Q: What does rev-vdW-DF2 give for the reaction Mo(Cp)* + H* → Mo* + CpH* on Mo(110) (remark: the saddle is only one stage's, and another may be higher; the barrier may be far too high, as the path may not begin at the reactant's lowest pose; DFT didn't follow the whole path)?
A: The Mo–C distance in the transition state, breaking bond is 3.46 Å, the C···H distance in the TS geometry (bond making) is 1.15 Å, the ν_imag of the transition state (magnitude, slab frozen) is 33 1/cm, the q_Bader(ads) at the TS is -1.18 e and the zero-point vibrational energy correction to the forward reaction barrier is 0.12 eV.